First-principles data

barium scandium gold selenide BaScAuSe3 (P21/m, #11) / PET-OMAD-S (machine-learned potential) / cell volume per atom: 24.9 A^3/atom
Li2SrAsP (I4mm, #107) / SCAN0 / cell volume per atom: 19.2 A^3/atom
Zr3Ti3Sn2Ga intermetallic (P-62m, #189) / HISS+SOC / cell volume per atom: 19.8 A^3/atom
Mn3FePt2 intermetallic (P4/mmm, #123) / MACE-MPA-0 (machine-learned potential) / cell volume per atom: 13.9 A^3/atom
ordered Sn0.5Si0.5N (Ima2, #46), pressurized to 10 GPa / PET-OMat-S+D3(BJ) (machine-learned potential) / cell volume per atom: 11.8 A^3/atom
tantalum molybdenum carbide Ta3MoC4 (R-3m, #166) / BEEF-vdW / cell volume per atom: 11.0 A^3/atom
Cs2CaPbBr6 (Fm-3m) / B3LYP / cell volume per atom: 42.2 A^3/atom
In2GaP2As (Cm, #8) / MACE-MPA-0 (machine-learned potential) / cell volume per atom: 25.6 A^3/atom